Computed values

Cd3HgS2Se2 (R3m) was studied in DD-r2SCANH, where its theoretical bandgap energy equals 1.20 eV.

Within BLYP, intermetallic HfZrRh₆ (#123) is found to have a ΔEf of -0.74 eV per atom.